Li4Fe3VO8 (space group R-3m), element: Fe by r2SCAN, calibrated → ⁵⁷Fe Mössbauer isomer shift δ 0.53 mm/s